DFT results

rhodium silicide (Rh2Si) (Pnma), rhodium–silicon divacancy; r2SCAN (remark: not checked against measurements; a lower path may exist); migration volume along b: -1.2 Å³; ν_0 (Vineyard), b-axis hop: 51 THz; magnitude of the imaginary frequency at the saddle point along b: 1.4 THz
vanadium silicide (VSi2) (P6222), native Si interstitial (Si_i); r2SCAN (remark: not checked against measurements); migration volume in the basal plane: -0.2 Å³; Vineyard attempt frequency in the basal plane: 25 THz; absolute value of the imaginary vibrational frequency at the transition state for diffusion within the basal plane: 3.0 THz
TiSi2 (Cmcm), Ti-Si divacancy; r2SCAN (remark: not checked against measurements; a lower path may exist); migration volume along c: 0.5 Å³; ν* (Vineyard), ∥ c: 120 THz; unstable-mode frequency (magnitude) at the saddle point for diffusion along [001]: 4.3 THz
Al3Ni intermetallic (Pnma), Ni_Al-V_Al pair; r2SCAN (remark: not checked against measurements; its lowest form is Ni vacancy plus 2 × Ni on Al's site; a lower path may exist); migration volume along a: 5.7 Å³; attempt frequency for hops along the a axis (Vineyard theory): 9.8 THz; imaginary mode frequency at the transition state (absolute value), hop along a: 3.4 THz
HfAl (Cmcm), Hf on Al's site paired with one Al vacancy; r2SCAN (remark: not checked against measurements; uses lower magnetic states in which it wasn't relaxed); migration volume along a: 4.4 Å³; attempt frequency for hops along the a axis (Vineyard theory): 7.3 THz; imaginary mode frequency at the transition state (absolute value), hop along a: 3.3 THz
Ru2Al3 intermetallic (I4/mmm), vacant Al site (VAl); r2SCAN (remark: not checked against measurements; uses lower magnetic states in which it wasn't relaxed); migration volume in the basal plane: 0.3 Å³; Vineyard attempt frequency in the basal plane: 8.2 THz; absolute value of the imaginary vibrational frequency at the transition state for diffusion within the basal plane: 4.6 THz
Mo3Al intermetallic (Pm-3n), native Mo interstitial (Mo_i); r2SCAN (remark: not checked against measurements); migration volume ΔV_m: 0.4 Å³; ν_0 (Vineyard): 1.9 THz; magnitude of the imaginary frequency at the saddle point: 2.4 THz
titanium silicide (TiSi) (Pnma), native Si interstitial (Si_i); r2SCAN (remark: not checked against measurements); migration volume along b: 5.2 Å³; ν_0 (Vineyard), b-axis hop: 15 THz; magnitude of the imaginary frequency at the saddle point along b: 3.9 THz
IrAl intermetallic (Pm-3m), native Ir interstitial (Ir_i); r2SCAN (remark: not checked against measurements); migration volume ΔV_m: 0.8 Å³; ν_0 (Vineyard): 0.77 THz; magnitude of the imaginary frequency at the saddle point: 1.2 THz
Al3Ir intermetallic (P63/mmc), native Ir interstitial (Ir_i); r2SCAN (remark: not checked against measurements; a lower path may exist; may depend on the cell's size; may not be converged with the cell's size; the crystal distorts easily, so it may depend on the cell); migration volume along c: -6.8 Å³; unstable-mode frequency (magnitude) at the saddle point for diffusion along [001]: 1.5 THz
LuSi (Cmcm), Si on Lu's site paired with one Lu vacancy; r2SCAN (remark: not checked against measurements; its lowest form is 2 × Lu vacancy plus Si interstitial; a lower path may exist); migration volume along b: 5.6 Å³; ν_0 (Vineyard), b-axis hop: 20 THz; magnitude of the imaginary frequency at the saddle point along b: 2.1 THz
ruthenium silicide (Ru2Si) (Pnma), vacant Si site (VSi); r2SCAN (remark: not checked against measurements; its lowest form is Ru vacancy plus Ru on Si's site); migration volume along a: 0.8 Å³; attempt frequency for hops along the a axis (Vineyard theory): 820 THz; imaginary mode frequency at the transition state (absolute value), hop along a: 4.4 THz
zirconium silicide (ZrSi) (Cmcm), Zr_Si-V_Si pair; r2SCAN (remark: not checked against measurements); migration volume along a: 13.7 Å³; attempt frequency for hops along the a axis (Vineyard theory): 15 THz; imaginary mode frequency at the transition state (absolute value), hop along a: 4.1 THz
palladium silicide (PdSi) (Pnma), palladium–silicon divacancy; r2SCAN (remark: not checked against measurements; a lower path may exist); migration volume along c: -3.7 Å³; ν* (Vineyard), ∥ c: 150 THz; unstable-mode frequency (magnitude) at the saddle point for diffusion along [001]: 2.2 THz
yttrium silicide (YSi) (Cmcm), native Si interstitial (Si_i); r2SCAN (remark: not checked against measurements; a lower path may exist); migration volume along c: 4.4 Å³; ν* (Vineyard), ∥ c: 6.5 THz; unstable-mode frequency (magnitude) at the saddle point for diffusion along [001]: 3.2 THz
Zr4Al3 intermetallic (P6/mmm), Zr_Al-V_Al pair; r2SCAN (remark: not checked against measurements; uses lower magnetic states in which it wasn't relaxed); migration volume in the basal plane: 7.7 Å³; Vineyard attempt frequency in the basal plane: 15 THz; absolute value of the imaginary vibrational frequency at the transition state for diffusion within the basal plane: 0.8 THz
platinum silicide (Pt2Si) (I4/mmm), vacant Pt site (VPt); r2SCAN (remark: not checked against measurements); migration volume along c: 4.6 Å³; ν* (Vineyard), ∥ c: 14 THz; unstable-mode frequency (magnitude) at the saddle point for diffusion along [001]: 2.2 THz
hafnium silicide (Hf2Si) (I4/mcm), native Si interstitial (Si_i); r2SCAN (remark: not checked against measurements; a lower path may exist); migration volume in the basal plane: 4.2 Å³; Vineyard attempt frequency in the basal plane: 2.5 THz; absolute value of the imaginary vibrational frequency at the transition state for diffusion within the basal plane: 2.1 THz
zirconium silicide (ZrSi2) (Cmcm), Si_Zr-V_Zr pair; r2SCAN (remark: not checked against measurements; a lower path may exist); migration volume along a: 9.1 Å³; attempt frequency for hops along the a axis (Vineyard theory): 18 THz; imaginary mode frequency at the transition state (absolute value), hop along a: 1.9 THz
Mo5Si3 (I4/mcm), interstitial Mo; r2SCAN (remark: not checked against measurements; its lowest form is Mo on Si's site plus Si interstitial); migration volume along c: 3.4 Å³; ν* (Vineyard), ∥ c: 1.1 THz; unstable-mode frequency (magnitude) at the saddle point for diffusion along [001]: 1.4 THz
Al3Lu intermetallic (Pm-3m), vacant Lu site (VLu); r2SCAN (remark: not checked against measurements; a lower path may exist); migration volume ΔV_m: 15.1 Å³; ν_0 (Vineyard): 420 THz; magnitude of the imaginary frequency at the saddle point: 2.2 THz
hafnium silicide (HfSi2) (Cmcm), native Hf interstitial (Hf_i); r2SCAN (remark: not checked against measurements; its lowest form is Hf on Si's site plus Si interstitial; a lower path may exist); migration volume along c: -2.5 Å³; ν* (Vineyard), ∥ c: 49 THz; unstable-mode frequency (magnitude) at the saddle point for diffusion along [001]: 1.5 THz
Al3Nb intermetallic (I4/mmm), vacant Al site (VAl), D022 structure; r2SCAN (remark: not checked against measurements); migration volume in the basal plane: 1.4 Å³; Vineyard attempt frequency in the basal plane: 16 THz; absolute value of the imaginary vibrational frequency at the transition state for diffusion within the basal plane: 3.6 THz
LiAl intermetallic (Fd-3m), vacant Li site (VLi); r2SCAN (remark: not checked against measurements); migration volume ΔV_m: 3.4 Å³; ν_0 (Vineyard): 2.6 THz; magnitude of the imaginary frequency at the saddle point: 3.1 THz